Compound & Symmetry & System & Theory & Remark & Result & experimental value \\
\hline
yttrium iridium germanide (Y$_{2}$Ir$_{3}$Ge$_{5}$) & No. 72 & r²SCAN meta-GGA geometry, axes labelled b, a, c from longest to shortest & GGA-PBEsol & - & product of bulk resistivity and electron mean free path for current along a, with constant mean free path 31.8 ×10⁻¹⁶ Ω m²; ρλ along the b axis at constant λ 28.0 ×10⁻¹⁶ Ω m²; (ρ₀λ)_c, constant mean free path 29.1 ×10⁻¹⁶ Ω m²; ρ×λ figure of merit (constant mean free path, from the isotropic average of the conductivity tensor) 29.6 ×10⁻¹⁶ Ω m² & - \\
In-Ga-Zn oxide (amorphous, 2:1:3 metal atomic ratio) & - & O atom (neighbours Zn at 1.88 Å (which has 4 O), Zn at 1.93 Å (3 O), In at 2.13 Å (6 O); 2.49 Å from the defect) at interstitial H (charge 0; as H on metal; nearest metals Zn at 1.6 Å, Zn at 1.7 Å, Zn at 1.9 Å, Zn at 3.2 Å and Zn at 3.2 Å) & LAK on r2SCAN geometries & a learned potential made the glass; the structure isn't a minimum in HSE06; this form is never the stable one in HSE06 & l = 0 component of the spin population in the atom's PAW augmentation sphere 0.003 electrons; l = 1 projected spin population in the atom's PAW augmentation sphere 0.086 electrons & - \\
electron-attachment-induced CO loss from gas-phase Pt(CO)$_{2}$(PH$_{3}$) giving Pt(CO)(PH$_{3}$)⁻ & - & - & PBE0-D3(BJ)//ωB97X-D3(BJ) & not checked against measurements & 0 K thermochemical threshold energy 0.93 eV & - \\
amorphous In-Ga-Zn oxide (In:Ga:Zn = 4:2:3) & - & O atom (neighbours Ga at 1.83 Å (which has 4 O), In at 2.19 Å (6 O), In at 2.24 Å (6 O), Zn at 2.33 Å (5 O)), defect-free, quenched sample 3 & r2SCAN ΔSCF & not checked against measurements; a learned potential made the glass & O 1s binding energy relative to the average for oxygen in the defect-free film 0.06 eV & - \\
gaseous ZrCl3(NH3) & - & name: amminetrichlorozirconium & ωB97M-V//ωB97X-D3(BJ) & not checked against measurements & first adiabatic ionization energy 6.27 eV & - \\
otherwise H-covered Si(110) & - & reaction PH2C(CH3)3(g) → PH2* + C(CH3)3* (dissociative adsorption) at two bonded surface atoms (bare Si and bare Si), 1.25 nm² cell & RPBE//r2SCAN+rVV10 & not checked against measurements & reaction energy with the separated reactants as the zero of energy, to the product -0.54 eV & - \\
hafnium zirconium oxide (HfZrO$_{4}$) & No. 7 & Hf-site La ($\mathrm{La_{Hf}}$), polar orthorhombic phase, Hf and Zr in alternate (001) planes, charge +1, spin 1, about C1 symmetry, nucleus: O with 2 Hf at 2.14 to 2.20 Å, 1 Zr at 2.28 Å and 1 O at 2.31 Å, with the most spin & r2SCAN on HSE06 geometries & a lower, rearranged state exists; the defect's images may have set the spin's place; in a test radical the isotropic part was over 25% off the all-electron value & ¹⁷O A$_{iso}$ -41.0 MHz; A$_{dip}$(¹⁷O) (A∥ = A$_{iso}$ + 2A_dip) -43.4 MHz & - \\
bare bixbyite In2O3(111) & - & reaction In(tfac)3* + 3 H* (on O) → In vacancy holding 3 H + In(tfac)3(g) (tfac = trifluoroacetylacetonate) at a top In atom (originally bonded to 5 O), 1.78 nm² cell & r2SCAN+rVV10 & not checked against measurements; a state may be metastable; crowded by its periodic images & desorption energy (E$_{des}$) of the etch product 3.95 eV & - \\
CsCl-type LaTl & - & - & r²SCAN & - & lattice parameter a 3.977 Å & a = 3.91 Å (CsCl type) \\
amorphous Si3N4 with 4.3 NH2 and 4.3 NH per nm² & - & reaction N-H* + Ru(EtCp)2 → N-Ru(EtCp)* + EtCpH (Ru(EtCp)2 = bis(ethylcyclopentadienyl)ruthenium), 1.16 nm² cell, gas at 10 Pa & transition-state theory on HSE06-D3(BJ)//r2SCAN+rVV10 & r2SCAN+rVV10 missed its lab check on sticking probabilities; a higher saddle may lie on the way; a lower path may exist; its edge-sharing tetrahedra may be unusually reactive; one patch of a glass that a learned potential made; the slab has a lower form & base-10 logarithm of the reverse rate coefficient in s⁻¹ at 250 °C 9.3; decadic logarithm of the reaction probability per incident molecule at 250 °C -21.2 & - \\
Mo & No. 229 & H adatom on the (110) surface, H bound to 2 terrace Mo midway between steps, H–H spacing 8.1 Å parallel to the steps, which run along [1-11] between 11.5 Å terraces on non-reconstructed vicinal (5 4 -1) & GGA-PBEsol & - & perpendicular distance d$_{⊥}$ above the bulk-terminated terrace 0.99 Å; d$_{min}$(H-Mo) 1.92 Å & - \\
AlCl3 on a free-standing graphene monolayer & - & intact molecule, surface coverage 0.77 nm^-2 & RPBE-D3//r2SCAN+rVV10 & not checked against measurements & adsorption energy relative to ½ Al$_{2}$Cl$_{6}$ 0.09 eV & - \\
Mg and Ti co-doped wurtzite GaN (8.33% and 8.33% of cation sites, respectively) & - & (0001) film, -2% biaxial strain, one Ga$_{40}$Mg$_{4}$Ti$_{4}$N$_{48}$ SQS & r2SCAN+rVV10 & - & average AIM (Bader) charge of Ga 1.67 e; average AIM (Bader) charge of Mg 1.69 e; average AIM (Bader) charge of Ti 2.04 e; average AIM (Bader) charge of N -1.70 e & - \\
amorphous gallium zinc oxide with an atomic Ga:Zn ratio of 1:1 & - & O atom (bonded to 2 Ga and 1 Zn; 3.14 Å from the defect) at an O vacancy (charge +2; the missing O was bonded to 2 Ga and 2 Zn; nearest metals Ga at 2.5 Å, Zn at 2.6 Å, Zn at 3.0 Å, Ga at 3.1 Å and Zn at 3.1 Å) & HSE06 on r2SCAN geometries & such values missed their lab check; a learned potential made the glass & C_Q (e²qQ/h) of ¹⁷O 5.01 MHz & - \\
COH on W(110) & - & - & r2SCAN+rVV10//rev-vdW-DF2 & the same calculation in rev-vdW-DF2 missed its lab check & formation energy (gas-phase references: CH$_{4}$, H$_{2}$O, H$_{2}$) 0.67 eV & - \\
GeTe & No. 160 & cleavage along the (11-20) plane, polar rhombohedral structure, cut between atomic planes 2.09 Å apart, with Ge and Te outermost on both sides & r²SCAN & not checked against measurements & relaxed work of separation W$_{sep}$ in the 1×1 surface cell (both surfaces combined) 0.711 J/m^2; ideal work of separation W$_{sep}$ to create two unrelaxed surfaces 1.114 J/m^2; maximum traction under rigid separation 7.48 GPa; opening displacement at peak traction 0.6 Å; rigid W$_{sep}$ per broken bond 0.46 eV & - \\